Computed values

Formula & Symmetry & Functional & Result \\
\hline
TiWCu & P4/nmm, tetragonal & LDA & density of states within about 0.2 eV of the Fermi level 0.524 states/eV per atom \\
LuB2C2 & P4/mbm, tetragonal & LDA & density of states within about 0.2 eV of the Fermi level 0.163 states/eV per atom \\
Rh4NiAu & P4/mmm & GAM & density of states within about 0.2 eV of the Fermi level 1.948 states/eV per atom \\
TiRuNiAl & P4mm, tetragonal & WC & density of states within about 0.2 eV of the Fermi level 0.384 states/eV per atom; mean Fermi velocity 3.597 10⁵ m/s \\